Computed values

According to optB88-vdW, Ca₂Rh₆GaSnGe₂ [No. 187] has a DOS within ~0.4 eV of EF of 0.499 states/eV per atom.
At the HISS level, Ti₃Mo₃C₄N₂ [No. 99] shows a DOS within ~0.4 eV of EF of 0.328 states/eV per atom.